Simulation summary

Within PBEsol on HSE06 geometries, a Fe substitutional in α-germanium (at the measured lattice, charge -2, spin 2, about D2d symmetry, nucleus: Ge with 4 Ge at 2.43 to 2.45 Å, 6.17 Å from the atom with the most spin, mean of 4 alike) (remark: another electronic state than HSE06's; the isotropic part lacks core polarization) is found to have an isotropic ⁷³Ge hyperfine coupling a of -3.15 MHz and an axial ⁷³Ge hyperfine coupling b (A∥ = a + 2b) of -0.22 MHz.

Within DD-PBE0 on HSE06 geometries, Zn replacing Ge in rutile germanium(IV) oxide (space group P42/mnm) (charge +1, spin 3/2, about C2h symmetry, nucleus: Ge with 6 O at 1.82 to 1.93 Å, 1.93 Å from the atom with the most spin, mean of 2 alike) (remark: the isotropic part lacks core polarization) is found to have an isotropic ⁷³Ge hyperfine coupling a of 4.84 MHz and an axial ⁷³Ge hyperfine coupling b (A∥ = a + 2b) of -0.09 MHz.